Calculated properties

When double-layer GaS with no interlayer rotation at the halfway point of the slip between AbbA BccB and AbbA CaaC stacking orders (compressive normal stress of 8 GPa across the layers, letters run bottom to top, capital letters denote anions) is calculated with r2SCAN+rVV10 (remark: not checked against measurements), the ΔE (ΔH) relative to AbbA BccB stacking is 70.02 meV per unit cell and the distance from the top atomic plane of the lower layer to the bottom atomic plane of the upper layer is 2.671 angstrom.